Simulation summary

the reaction SiH2Cl2* → SiHCl2* + H* on Si-terminated C54-TiSi2(111) precovered with 10.3 Cl per nm² (1.36 nm² cell) was studied in harmonic transition-state theory on RPBE//rev-vdW-DF2 (remark: the layer has a lower arrangement that the search missed; the surface itself rearranges; counts from the reactant's rearranged layer; the top may be too high, as its layer is in a higher form than the reactant's; may include a further rebuilding of the surface), where its log₁₀ of the reaction probability per gas-surface collision at 300 °C, without blocking by the layer equals -26.0.